## free-standing wurtzite (P6_3mc) GaN(10-10) slab with 6 cation layers, at -2% biaxial strain, bare
r2SCAN+rVV10 results
remark: not checked against measurements
in-plane stress along the cell's 3.12 Å edge (of the equally strained bulk crystal, positive if tensile): -7.83 GPa
in-plane stress perpendicular to the cell's 3.12 Å edge (of the equally strained bulk crystal, positive if tensile): -8.86 GPa
in-plane shear stress magnitude along the cell's 3.12 Å edge (of the equally strained bulk crystal): 0.01 GPa
surface stress along the cell's 3.12 Å edge (positive if tensile): -2.20 N/m
surface stress perpendicular to the cell's 3.12 Å edge (positive if tensile): -0.71 N/m
magnitude of the shear surface stress along the cell's 3.12 Å edge: 0.01 N/m